DFT results

CuNbO3 in C2/m, no. 12, chlorine substitutional on oxygen, site 4i at 0.32 0 0.98 by r2SCAN with HSE06 band edges (remark: further charges may be stable) -> PL FWHM (300 K, hole capture, initial charge 0) 0.42 eV
Ca2Ta2O7 in C2/m, no. 12, neodymium substitutional on calcium by r2SCAN with HSE06 band edges -> PL FWHM (300 K, hole capture, initial charge 0) 0.71 eV
ZrO2 in Pca21, interstitial Li by r2SCAN with HSE06 band edges (remark: further charges may be stable) -> PL FWHM (300 K, hole capture, initial charge 0) 0.61 eV
La6MoO12 in R-3, no. 148, molybdenum on the lanthanum site by r2SCAN with HSE06 band edges (remark: further charges may be stable) -> PL FWHM (300 K, hole capture, initial charge +2) 0.63 eV